{"formula": "Ce2Ni3OsSi4", "sg": "P-4m2", "xc": "DFT (r2SCAN)", "NN Ni–Si separation [Å]": 2.33, "NN Os–Si separation [Å]": 2.39, "NN Ce–Ni separation [Å]": 3.08}
{"formula": "Ca2PdAu", "sg": "P2_1/m", "xc": "DFT (r2SCAN)", "small-sphere absorption in water over the 400–700 nm range [μm²/μm³]": 26, "small-sphere absorption in water over the 700–1350 nm range [μm²/μm³]": 8.0}